Simulation summary

Eu2Mg4SiGe3 (Amm2) | PBEsol | mean distance from Si to its 5 nearest neighbours 2.648 Å